Calculated properties

With r2SCAN+rVV10, we obtain for an N atom (bonded to H and 2 C) of intact adsorbed pyrrole on dried non-crystalline SiO2 with strained, surface-exposed Si and free OH at an areal density of 1.4 nm⁻² (adsorbed at a surface density of 0.69 × 10¹⁴ per cm²) (remark: one small patch, and a learned potential made the glass; the surface is metastable, as it has a lower form) a bond length d(N-H) of 1.01 angstrom, a shortest N–C bond length of 1.32 angstrom, a longest N–C bond length of 1.43 angstrom and a height above the topmost non-hydrogen atom of the adsorbate-free surface of 0.4 angstrom. With unimolecular rate theory on ωB97M-V//PBE0-D3(BJ), we obtain for gaseous Si(CH3)3(OC(CF3)(CHC(CF3)(O))) (10 Pa in N2 carrier gas at 100 Pa) (remark: this method missed its lab check on main-group rates; faster routes may be missing) a log10(k_max / s⁻¹) for total one-step unimolecular decomposition at 100 °C, with k_max an upper bound of -4.0, a log10(k_max / s⁻¹) for total one-step unimolecular decomposition at 200 °C, with k_max an upper bound of 0.6, a log10(k_max / s⁻¹) for total one-step unimolecular decomposition at 300 °C, with k_max an upper bound of 3.5, a log10(k_max / s⁻¹) for total one-step unimolecular decomposition at 400 °C, with k_max an upper bound of 5.6 and a temperature at which the upper bound on the total single-step unimolecular decomposition rate constant reaches 0.01 s⁻¹ of 135 °C. Calculations on adsorbed H2O + adsorbed Cl → adsorbed HCl + adsorbed OH on Si-terminated CoSi2(111) with r2SCAN+rVV10//rev-vdW-DF2 (remark: not checked against measurements) yield a reaction energy at infinite separation of the adsorbed species of 0.51 eV. Calculations on gaseous GeMe2Br2⁺ (doublet, cation of: dibromodimethylgermane) with ωB97X-D3(BJ) yield a Ge–C interatomic distance (central atom to ligand) of 1.914 angstrom, a Ge–Br interatomic distance (central atom to ligand) of 2.363 angstrom, a θ(Br–Ge–Br) of 75 deg, a Br–Ge–C valence angle of 111 deg and a θ(C–Ge–C) of 127 deg. Calculations on gaseous SnH2(OH) (name: dihydrido(hydroxo)tin) with ωB97M-V//ωB97X-D3(BJ) (remark: not checked against measurements) yield an IP_vert of 8.39 eV, a first adiabatic ionization energy of 7.45 eV, a vertical electron affinity of 1.38 eV, an adiabatic electron affinity of 2.06 eV and an anion VDE of 2.67 eV. With CCSD(T)//ωB97X-D3(BJ), we obtain for the reaction Bi(SH)2(g) → Bi(SH)(g) + SH(g) (remark: not checked against measurements) a BDE at 0 K of 1.89 eV. Calculations on the reaction C2H2(g) → C2H2* (addition to dangling bonds; one C atom bonds to the bare site) at a bare Si atom on otherwise H-saturated 4H-SiC(0001) (adjacent Si-H group, surface supercell of 0.98 nm²) with r2SCAN+rVV10 yield a transition-state interatomic distance of the C–Si bond made in the reaction of 2.85 angstrom and a lower bound on the TS imaginary frequency of 178 cm-1. With rev-vdW-DF2, we obtain for Ta in place of one Ni atom 0.2 Å below the Al/Ni-terminated NiAl(110) surface a height of Ta relative to the top atomic plane of the clean surface of 0.14 angstrom, an off-center displacement of Ta of 0.34 angstrom, a shortest Ta–Al distance of 2.64 angstrom, a shortest Ta–Ni distance of 2.82 angstrom, a Bader effective charge of Ta of -0.58 e and a largest atomic displacement in the host lattice of 0.19 angstrom. Calculations on La7Os4C9 (space group C2/m) (r2SCAN structure, axes b < c < a) with r2SCAN + spin-orbit coupling + Boltzmann transport with a constant mean free path (remark: the same calculation in r2SCAN missed its lab check) yield a direction-averaged ordinary low-field Hall coefficient RH at 295 K (negative for electrons) of 6.92 ×10⁻¹⁰ m³/C. Calculations on the C11b-MoSi2(110)/B1-TiN(111) (11 atomic planes, N-terminated)/C11b-MoSi2(110) stack (written from the bottom layer up, lattice-matched with 3:7:3 surface cells, strains up to 0.8%, close-packed rows misoriented by 19° at the lower interface and 19° at the upper) with PBEsol (remark: the same calculation in r2SCAN missed its lab check; an idealized interface) yield a work of adhesion of the top MoSi2 on TiN of 3.16 J m-2. With r2SCAN-D4//ωB97X-D3(BJ), we obtain for the reaction C2HF3(g) → CF2(g) + CHF(g) (parent molecule: trifluoroethylene) (remark: not checked against measurements) a BDE at 0 K of 4.83 eV. With PW6B95-D3(BJ)//ωB97X-D3(BJ), we obtain for the homogeneous gas reaction CoCl2 + CH3 → CoCl + CH3Cl (abstraction route) (remark: the same calculation in ωB97M-V missed its lab check on transition metals' reaction enthalpies) an enthalpy of reaction at 298 K of 40.0 kJ/mol. With CCSD(T)//PBE0-D3(BJ), we obtain for the gas-phase reaction Rh(EtCp)(cod) → Rh(CH3)(cod) + cyclo[C(CH2)CHCHCHCH] (cod: 1,5-cyclooctadiene) (remark: the same calculation in ωB97M-V missed its lab check on main-group barriers; the saddle lies below the separated products; a bond opens before this saddle, over an unknown barrier) a transition-state enthalpy relative to reactants at 298 K, one step of 281.1 kJ/mol. With scalar-relativistic LDA, we obtain for an isolated pair of neutral Se and Rh atoms (lowest electronic state found, relative to the separate atoms) (remark: not checked against measurements) an interaction energy at a separation of 1.3 Å of 35.83 eV, an interaction energy at a separation of 1.4 Å of 19.94 eV, an interaction energy at a separation of 1.5 Å of 9.952 eV, an interaction energy at a separation of 1.6 Å of 3.688 eV, an interaction energy at a separation of 1.8 Å of -2.535 eV and an interaction energy at a separation of 2 Å of -4.709 eV. With ωB97M-V//r2SCAN+rVV10, we obtain for GaMe3 adsorbed on bare In0.5Ga0.5As(110) (coverage 0.69 per nm², intact) (remark: the same calculation in r2SCAN+rVV10 missed its lab check; the alloy is an ordered stand-in; at best metastable, as a reacted form is lower in r2SCAN+rVV10) an Ead (negative values indicate attraction to the surface) of -1.02 eV. Calculations on a C atom (in C11H21O2; bonded to H, O and 2 C) of reacted 2,2,6,6-tetramethyl-3,5-heptanedione (enol) (turned into C11H21O2 (with H from the slab, on Si)) on (2×1)-reconstructed Si(100) surface with each dimer atom capped by one H (adsorbed at a surface density of 0.42 × 10¹⁴ per cm²) with HSE06 ΔSCF on r2SCAN+rVV10 geometries (remark: not checked against measurements; other products may be lower) yield a core-level C 1s binding-energy shift (relative to C bonded to O and 2 C in gaseous Hthd, 1.25, 1.43 and 1.53 Å from its heavy neighbours) of -1.68 eV. Calculations on the aqueous cleavage of the B-N bond of B(OH)2-NHBH2 (a cluster model of boron nitride) by HF with H3O⁺ (1 M pre-complexed etchant, +3 explicit H2O, associative route) with LC-ωPBE-D3(BJ)/SMD//B3LYP-D4 (remark: this method missed its lab check; the change with temperature is unreliable) yield a log10 of the Eyring rate constant per bond (s⁻¹) at 80 °C and 1 M preassociated etchant of 1.9. With CCSD(T)//PBE0-D3(BJ), we obtain for the gas-phase reaction Cu(acac)(N2) → Cu(acac) + N2 (acac: acetylacetonato) a DH_298 (bond dissociation enthalpy) of 73.8 kJ/mol. Calculations on interstitial H near the interface of Si0.5Ge0.5 on Si(001) with the Si0.5Ge0.5 coherently strained (depth 4.1 Å in Si (interface 1), bonded to 2 Si in charge state +1 and to 1 Si in charge state -1) with r²SCAN (remark: one site in one model; a metastable level in HSE06; the same calculation in HSE06 missed its lab check) yield a trap energy ET − EV for the +1/0 transition, with respect to the Si0.5Ge0.5 valence band of 0.13 eV and a trap energy ET − EV for the 0/-1 transition, with respect to the Si0.5Ge0.5 valence band of 0.02 eV. With r2SCAN + T-matrix and Boltzmann transport, we obtain for Mg incorporated on the Ga sublattice in cubic GaAs (q = -1, without phonon-carrier scattering) (remark: this method missed its lab check on dopants that give free carriers; the defect's scattering is probably a little low) a defect density required to reduce the lattice thermal conductivity by 10% at 300 K of 2.7e+19 cm^-3 and a defect density required to reduce the lattice thermal conductivity by 50% at 300 K of 3.9e+20 cm^-3. With r2SCAN+rVV10, we obtain for the reaction OH* + EtSH → SEt* + H2O (EtSH = ethanethiol) on OH-terminated amorphous Al2O3 (7.2 OH nm⁻²) (surface cell area 1.11 nm²) (remark: one patch of a glass that a learned potential made; other bonds change too; the slab has a lower form) a newly formed Al-S bond length in the product of 2.43 angstrom. With transition-state theory on optB88-vdW//r2SCAN+rVV10, we obtain for HfCl4 adsorbed on a full inhibitor layer of acetic acid (bound by AcOH + OH* → C2H3O2* + H2O; 3.4 per nm²) on amorphous WO3 slab with a surface OH density of 4.1 per nm², modeling the native oxide on tungsten (1.46 nm² periodic slab, gas held at 10 Pa) (remark: not checked against measurements; one patch of a glass that a learned potential made; with estimated vibrations) a log10 of the equilibrium fractional coverage by the intact molecule at 250 °C, ignoring reactions of -1.0. Calculations on a Zn atom (bonded to 4 O; 2.89 Å from the defect) at interstitial H (charge -1; as a hydroxyl; nearest metals Ga at 2.2 Å, Zn at 2.4 Å, In at 2.7 Å, Ga at 2.8 Å and Zn at 2.9 Å) in low-density amorphous structure of InGaZnO4 at 5.53 grams per cubic centimetre with LAK on r2SCAN geometries (remark: such values missed their lab check; a learned potential made the glass; metals trap two of the electrons, and in HSE06 such forms are almost never as stable as charge +1; includes a lasting rearrangement of the glass) yield a ⁶⁷Zn quadrupole coupling constant (C_Q) of 36.4 MHz. Calculations on a F interstitial in B20 RuSi with r²SCAN (remark: the spin is unsure; a lower state may be missing) yield a number of singly occupied orbitals in the +1 charge state of 0.0, a number of singly occupied orbitals in the 0 charge state of 1 and a F local moment for q = 0 (PAW sphere) of 0.00 μB.